First-principles data

According to revPBE+D3, cubic BaTiO3 [Pm-3m] has a computed direct gap Eg^dir of 1.95 eV. Experiment gives it a band gap of 3.41 eV (thermal gap from high-temperature equilibrium conductivity (above 600 C), conductivity minimum vs PO2).